{"compound": "Hf4V5", "space_group": "I4/mmm", "method": "PET-OMat-S (machine-learned potential)", "volume [Å3/atom]": 17.5}
{"compound": "Mn2FePtNi8", "space_group": "Cm", "system": "-0.8% biaxial strain in the (100) plane", "method": "PET-OMat-S (machine-learned potential)", "volume [Å3/atom]": 11.6}